DFT results

Q: What does r²SCAN give for SrHg2In2 in I4/mmm?
A: The superconducting gap parameter Δ is 0.15 meV, the London penetration length is 43 nm, the ξ is 870 nm, the electronic specific heat coefficient γ including electron-phonon enhancement is 7.1 mJ/(K² mol of formula units), the total density of states at EF (spin up + spin down) is 0.37 per eV per atom and the plasma frequency is 5.8 eV.

Q: What does r²SCAN give for Pt5ZnAs in P4/mmm?
A: The superconducting gap parameter Δ is 0.020 meV, the London penetration length is 53 nm, the ξ is 3800 nm, the electronic specific heat coefficient γ including electron-phonon enhancement is 10 mJ/(K² mol of formula units), the total density of states at EF (spin up + spin down) is 0.45 per eV per atom and the plasma frequency is 4.4 eV.

Task: estimate the r²SCAN result for Zr6ON2 in Pnnm.
Answer: superconducting gap parameter Δ 0.69 meV, spread in the pairing gap Δ 48 %, London penetration length 110 nm, ξ 40 nm, electronic specific heat coefficient γ including electron-phonon enhancement 23 mJ/(K² mol of formula units) and total density of states at EF (spin up + spin down) 0.67 per eV per atom

Q: What does r²SCAN give for La3SnO in Pm-3m?
A: The superconducting gap parameter Δ is 0.66 meV, the spread in the pairing gap Δ is 28 %, the London penetration length is 56 nm, the ξ is 89 nm, the electronic specific heat coefficient γ including electron-phonon enhancement is 19 mJ/(K² mol of formula units) and the total density of states at EF (spin up + spin down) is 0.89 per eV per atom.

Q: What does r²SCAN give for delta-AuSn?
A: The superconducting gap parameter Δ is 0.11 meV, the London penetration length is 33 nm, the ξ is 1500 nm, the electronic specific heat coefficient γ including electron-phonon enhancement is 2.4 mJ/(K² mol of formula units), the total density of states at EF (spin up + spin down) is 0.32 per eV per atom and the plasma frequency is 7.4 eV.

Q: What does r²SCAN give for Ti2In2N in R-3m?
A: The superconducting gap parameter Δ is 0.54 meV, the spread in the pairing gap Δ is 120 %, the London penetration length is 66 nm, the ξ is 98 nm, the electronic specific heat coefficient γ including electron-phonon enhancement is 11 mJ/(K² mol of formula units) and the total density of states at EF (spin up + spin down) is 0.56 per eV per atom.

Task: estimate the r²SCAN result for ScNiSi3 in Cmmm.
Answer: superconducting gap parameter Δ 0.12 meV, spread in the pairing gap Δ 140 %, London penetration length 56 nm, ξ 810 nm, electronic specific heat coefficient γ including electron-phonon enhancement 4.1 mJ/(K² mol of formula units) and total density of states at EF (spin up + spin down) 0.24 per eV per atom

Task: estimate the PBEsol+SOC result for HfZr3N in Pm-3m.
Answer: superconducting gap parameter Δ 0.16 meV, spread in the pairing gap Δ 56 %, London penetration length 54 nm, ξ 350 nm, electronic specific heat coefficient γ including electron-phonon enhancement 15 mJ/(K² mol of formula units) and total density of states at EF (spin up + spin down) 0.85 per eV per atom